We ran ωB97M-V/SMD//B3LYP-D4 on the first transition state in the aqueous cleavage of the Si-N bond of Si(NH2)-NH at a corner of the cage Si4(NH)6, whose other corners bear H (a cluster model of silicon nitride) by OH⁻ (3 further explicit waters, etchant at 1 mol/L, associative path; at this point: Si-O forms) and found that its WBI of the Si–N bond to the leaving group is 0.66, its central Si atomic charge (IAO) is 1.68 e, its charge of the departing N atom in the intrinsic atomic orbital basis is -1.15 e and its Si-O WBO (bond being formed) is 0.17. We ran ωB97M-V/SMD//B3LYP-D4 on the fourth transition state in the aqueous cleavage of the Si-N bond of SiF3-N(SiH3)2 (a cluster model of silicon nitride) by water (helped by H2SO4) (3 further explicit waters, etchant at 1 mol/L, its parts already together, associative path; at this point: Si-O breaks and 2 H transfers) and found that its WBI of the Si–N bond to the leaving group is 0.54, its central Si atomic charge (IAO) is 1.99 e and its charge of the departing N atom in the intrinsic atomic orbital basis is -1.09 e. When the second transition state in the aqueous cleavage of the Si-N bond of Si(NH2)3-N(SiH3)2 (a cluster model of silicon nitride) by water (helped by NH3) (3 further explicit waters, etchant at 1 mol/L, associative path; at this point: H transfer) is calculated with ωB97M-V/SMD//B3LYP-D4, the WBI of the Si–N bond to the leaving group is 0.66, the central Si atomic charge (IAO) is 1.69 e and the charge of the departing N atom in the intrinsic atomic orbital basis is -1.32 e. We ran ωB97M-V/SMD//B3LYP-D4 on the second intermediate in the aqueous cleavage of the Si-N bond of Si(OSiH3)(NH2)2-NHSiH3 (a cluster model of silicon oxynitride) by HF2⁻ (3 further explicit waters, etchant at 1 mol/L, associative path; at this point: adduct) and found that its WBI of the Si–N bond to the leaving group is 0.45, its central Si atomic charge (IAO) is 1.82 e, its charge of the departing N atom in the intrinsic atomic orbital basis is -0.98 e and its WBI(Si–F, new bond) is 0.49. When the third transition state in the aqueous cleavage of the Si-N bond of Si(NH2)3-NHSiH3 (a cluster model of silicon nitride) by water (helped by NH4⁺) (3 further explicit waters, etchant at 1 mol/L, associative path; at this point: H transfer) is calculated with ωB97M-V/SMD//B3LYP-D4, the WBI of the Si–N bond to the leaving group is 0.67, the central Si atomic charge (IAO) is 1.73 e and the charge of the departing N atom in the intrinsic atomic orbital basis is -1.18 e. When the third transition state in the aqueous cleavage of the Si-N bond of Si(OH)3-N(SiH3)2 (a cluster model of silicon nitride) by water (helped by ethylenediamine) (3 further explicit waters, etchant at 1 mol/L, associative path; at this point: Si-N breaks and H transfer) is calculated with ωB97M-V/SMD//B3LYP-D4, the WBI of the Si–N bond to the leaving group is 0.22, the central Si atomic charge (IAO) is 1.87 e and the charge of the departing N atom in the intrinsic atomic orbital basis is -1.15 e. We ran ωB97M-V/SMD//B3LYP-D4 on the first intermediate in the aqueous cleavage of the Si-N bond of Si(OH)F2-NHSiH3 (a cluster model of silicon nitride) by F⁻ (3 further explicit waters, etchant at 1 mol/L, associative path; at this point: adduct) and found that its WBI of the Si–N bond to the leaving group is 0.70, its central Si atomic charge (IAO) is 1.91 e and its charge of the departing N atom in the intrinsic atomic orbital basis is -1.18 e. When the first intermediate in the aqueous cleavage of the Si-N bond of Si(NH2)2-NH in the ring Si(NH2)2NH(SiH2NH) (a cluster model of silicon nitride) by water (helped by H3PO4) (3 further explicit waters, etchant at 1 mol/L, associative path; at this point: adduct) is calculated with ωB97M-V/SMD//B3LYP-D4, the WBI of the Si–N bond to the leaving group is 0.59, the central Si atomic charge (IAO) is 1.72 e, the charge of the departing N atom in the intrinsic atomic orbital basis is -1.17 e and the WBI(Si–O, new bond) is 0.58.